First-principles data

formula & space group & system & functional & remark & result & experiment \\
\hline
BaMg$_{5}$Hg$_{2}$ & Immm & - & PBEsol & - & density of electronic states g(E) within roughly 0.2 eV on either side of the Fermi level 0.520 states/eV per atom & - \\
InAl2As3 & Cc & - & PBEsol & - & electron band mass 0.07 m_e & - \\
rock-salt TlCl & Fm$\bar{3}$m & -1% equibiaxial strain in (110) & GAM & without LO-TO splitting & highest-frequency Γ mode without LO–TO splitting 72 cm⁻¹ & unstrained TlCl (Pm-3m): zone-centre TO phonon = 63 cm⁻¹ (infrared reflectivity oscillator fit) \\
FeSbP & Pmn2$_{1}$ & - & SevenNet-l3i5 (machine-learned potential) & - & bulk modulus B$_{0}$ 109 GPa & - \\
Cs2F6InRb & No. 225 & - & PBEsol & - & Poisson's ratio (Hill) 0.352; polycrystalline longitudinal sound velocity 3.219 km/s; v$_{t}$ (polycrystal) 1.536 km/s; θ$_{D}$ from the mean sound velocity 186.5 K & - \\
CdAl2O4 & Imma & on the lattice of CdFe2O4 & HSE06 & - & θ$_{D}$ from the mean sound velocity 570.1 K & - \\
Ta$_{2}$MnPd$_{9}$ & P4/mmm & - & r²SCAN & - & volume per atom 15.1 Å3/atom & - \\
MnFe$_{3}$Co$_{3}$ & Fmm2 & uniaxially strained by +1.2% along [010] & PBEsol+DMFT & - & largest long-lived d-shell local moment in the paramagnetic state 2.951 μB; max. d-shell μ$_{inst}$ 3.289 μB & - \\